Calculated properties

a-In-Zn-O (cation ratio In:Zn = 1:5), Zn atom (bonded to 4 O; 3.72 Å from the defect) at interstitial H (charge -1; as a hydroxyl; nearest metals Zn at 2.4 Å, Zn at 2.4 Å, Zn at 2.7 Å, Zn at 2.7 Å and Zn at 3.0 Å) / HSE06 on r²SCAN geometries (remark: such values missed their lab check; a learned potential made the glass; it may ionize in a larger cell; metals trap two of the electrons, and in HSE06 such forms are almost never as stable as charge +1; includes a lasting rearrangement of the glass) / ⁶⁷Zn quadrupole coupling C_Q (eQV_zz/h) -26.1 MHz
a-Ga-Zn-O (cation ratio Ga:Zn = 1:2), Zn atom (bonded to 4 O; 3.18 Å from the defect) at interstitial H (charge -1; as H on metal; nearest metals Zn at 1.6 Å, Ga at 2.9 Å, Zn at 3.0 Å, Zn at 3.2 Å and Ga at 3.4 Å) / HSE06 on r²SCAN geometries (remark: such values missed their lab check; a learned potential made the glass; usually not the lowest form at this charge) / ⁶⁷Zn quadrupole coupling C_Q (eQV_zz/h) 15.3 MHz
a-In-Zn-O (cation ratio In:Zn = 1:1), Zn atom (bonded to 4 O; 2.50 Å from the defect) at interstitial H (charge -1; as a hydroxyl; nearest metals In at 2.2 Å, Zn at 2.3 Å, Zn at 2.3 Å, Zn at 2.5 Å and Zn at 2.8 Å) / LAK on r²SCAN geometries (remark: such values missed their lab check; a learned potential made the glass; it may ionize in a larger cell; metals trap two of the electrons, and in HSE06 such forms are almost never as stable as charge +1) / ⁶⁷Zn quadrupole coupling C_Q (eQV_zz/h) -18.4 MHz
amorphous InGaZnO₄ quenched at 270 K/ps, Zn atom (bonded to 4 O; 2.30 Å from the defect) at interstitial H (charge +1; as a hydroxyl; nearest metals Zn at 2.3 Å, Zn at 2.5 Å, Ga at 2.7 Å, Ga at 3.0 Å and In at 3.0 Å) / LAK on r²SCAN geometries (remark: such values missed their lab check; a learned potential made the glass) / ⁶⁷Zn quadrupole coupling C_Q (eQV_zz/h) 26.7 MHz
amorphous oxide with a metal composition of In:Ga:Zn = 5:1:3, Zn atom (bonded to 4 O; 2.68 Å from the defect) at interstitial H (charge -1; as H on metal; nearest metals In at 1.8 Å, In at 1.9 Å, Zn at 2.7 Å, Zn at 3.4 Å and In at 3.4 Å) / HSE06 on r²SCAN geometries (remark: such values missed their lab check; a learned potential made the glass; usually not the lowest form at this charge; includes a lasting rearrangement of the glass) / ⁶⁷Zn quadrupole coupling C_Q (eQV_zz/h) 17.9 MHz
amorphous oxide with a metal composition of In:Ga:Zn = 2:3:1, Zn atom (bonded to 5 O; 3.50 Å from the defect) at interstitial H (charge -1; as H on metal; nearest metals Ga at 1.6 Å, Ga at 2.3 Å, Ga at 2.5 Å, Ga at 2.7 Å and Ga at 3.0 Å) / r2SCAN (remark: such values missed their lab check; a learned potential made the glass; usually not the lowest form at this charge) / ⁶⁷Zn quadrupole coupling C_Q (eQV_zz/h) -24.0 MHz / η (EFG) 0.84
a-In-Zn-O (cation ratio In:Zn = 1:3), Zn atom (bonded to 4 O; 2.79 Å from the defect) at an O vacancy with one H 3.2 Å away (charge -1; as H on metal; the missing O was bonded to 4 Zn; the metals nearest to the vacant site are Zn at 1.5 Å, Zn at 1.6 Å, Zn at 2.0 Å, Zn at 2.7 Å and Zn at 3.2 Å) / HSE06 on r²SCAN geometries (remark: such values missed their lab check; a learned potential made the glass; it may ionize in a larger cell; metals trap two of the electrons, and in HSE06 such forms are almost never as stable as charge +1) / ⁶⁷Zn quadrupole coupling C_Q (eQV_zz/h) 28.3 MHz
a-Ga-Zn-O (cation ratio Ga:Zn = 1:1), Zn atom (bonded to 4 O; 2.88 Å from the defect) at an O vacancy holding one H (charge +1; as H on metal; the missing O was bonded to 1 Ga and 2 Zn; nearest metals Ga at 1.7 Å, Zn at 2.0 Å, Zn at 2.2 Å, Zn at 2.9 Å and Zn at 3.8 Å) / LAK on r²SCAN geometries (remark: such values missed their lab check; a learned potential made the glass) / ⁶⁷Zn quadrupole coupling C_Q (eQV_zz/h) 28.6 MHz
amorphous oxide with a metal composition of In:Ga:Zn = 1:3:6, Zn atom (bonded to 4 O; 2.87 Å from the defect) at interstitial H (charge -1; as H on metal; nearest metals Zn at 1.7 Å, Ga at 1.9 Å, Ga at 2.8 Å, In at 2.8 Å and Zn at 2.9 Å) / HSE06 on r²SCAN geometries (remark: such values missed their lab check; a learned potential made the glass; usually not the lowest form at this charge) / ⁶⁷Zn quadrupole coupling C_Q (eQV_zz/h) -17.4 MHz
a-In-Zn-O (cation ratio In:Zn = 1:2), Zn atom (bonded to 4 O at 1.90 to 2.04 Å), pristine, quenched model 4 / HSE06 on r²SCAN geometries (remark: such values missed their lab check; a learned potential made the glass; the sign means little, as η is near 1) / ⁶⁷Zn quadrupole coupling C_Q (eQV_zz/h) -12.9 MHz
a-Ga-Zn-O (cation ratio Ga:Zn = 1:5), Zn atom (bonded to 3 O; to 4 O without the defect; 3.60 Å from the defect) at an O vacancy (charge +2; the missing O was bonded to 1 Ga and 3 Zn; nearest metals Zn at 2.0 Å, Zn at 2.4 Å, Zn at 2.6 Å, Ga at 2.6 Å and Zn at 3.0 Å) / HSE06 on r²SCAN geometries (remark: such values missed their lab check; a learned potential made the glass) / ⁶⁷Zn quadrupole coupling C_Q (eQV_zz/h) 49.0 MHz
a-In-Zn-O (cation ratio In:Zn = 2:1), Zn atom (bonded to 4 O; 3.76 Å from the defect) at an O vacancy holding two H (charge +2; as one H on metal and a hydroxyl; the missing O was bonded to 4 In; nearest metals In at 2.1 Å, In at 2.3 Å, In at 2.3 Å, In at 2.7 Å and Zn at 3.7 Å) / r2SCAN (remark: such values missed their lab check; a learned potential made the glass) / ⁶⁷Zn quadrupole coupling C_Q (eQV_zz/h) 17.2 MHz / η (EFG) 0.38
a-In-Zn-O (cation ratio In:Zn = 5:1), Zn atom (bonded to 4 O; 3.61 Å from the defect) at interstitial H (charge -1; as H on metal; nearest metals In at 1.9 Å, In at 1.9 Å, In at 3.2 Å, In at 3.2 Å and In at 3.5 Å) / LAK on r²SCAN geometries (remark: such values missed their lab check; a learned potential made the glass; usually not the lowest form at this charge; includes a lasting rearrangement of the glass; the sign means little, as η is near 1) / ⁶⁷Zn quadrupole coupling C_Q (eQV_zz/h) -17.0 MHz
amorphous In-Ga-Zn oxide (In:Ga:Zn = 1:3:2), Zn atom (neighbours O at 1.87, 1.89 and 1.90 Å; nearest metal Zn at 2.78 Å; 2.33 Å from the defect) at an O vacancy (charge +2; the missing O was bonded to 1 In, 1 Ga and 2 Zn; nearest metals Ga at 1.9 Å, Zn at 2.3 Å, Zn at 2.3 Å, In at 2.8 Å and Zn at 3.4 Å) / r2SCAN (remark: such values missed their lab check; a learned potential made the glass) / ⁶⁷Zn quadrupole coupling C_Q (eQV_zz/h) 53.0 MHz / η (EFG) 0.28
amorphous oxide with a metal composition of In:Ga:Zn = 5:1:6, Zn atom (bonded to 4 O; 2.43 Å from the defect) at interstitial H (charge +1; as a hydroxyl; nearest metals Zn at 2.4 Å, Zn at 2.4 Å, In at 2.6 Å, Ga at 2.7 Å and In at 2.9 Å) / r2SCAN (remark: such values missed their lab check; a learned potential made the glass; the sign means little, as η is near 1) / ⁶⁷Zn quadrupole coupling C_Q (eQV_zz/h) 13.4 MHz / η (EFG) 0.92
amorphous oxide with a metal composition of In:Ga:Zn = 2:1:3, Zn atom (bonded to 4 O; 3.94 Å from the defect) at an O vacancy holding one H (charge -1; as H on metal; the missing O was bonded to 1 In, 1 Ga and 1 Zn; nearest metals Zn at 1.7 Å, Ga at 1.7 Å, In at 2.3 Å, In at 2.8 Å and Zn at 3.2 Å) / LAK on r²SCAN geometries (remark: such values missed their lab check; a learned potential made the glass; it may ionize in a larger cell; metals trap two of the electrons, and in HSE06 such forms are almost never as stable as charge +1; the sign means little, as η is near 1) / ⁶⁷Zn quadrupole coupling C_Q (eQV_zz/h) 12.2 MHz